DFT results

Q: What does rev-vdW-DF2 give for SiH2 adsorbed on Pt(111)?
A: The minimum bond length from adsorbed-species silicon to surface platinum is 2.33 angstrom and the internal Si-H bond length of the adsorbate is 1.50 angstrom.